- Pb4ZnS3Se2 (space group R3m): hybrid DFT (HSE06) E_f -0.55 eV atom⁻¹
- In2Al2NSb3 (space group R3m): hybrid DFT (HSE06) E_f 0.06 eV atom⁻¹
- W3TiC4 (space group P-6m2): DFT (r2SCAN) E_f -0.25 eV atom⁻¹
- ordered LiGeAs0.75P0.25 (space group R3m): DFT (r2SCAN) E_f -0.35 eV atom⁻¹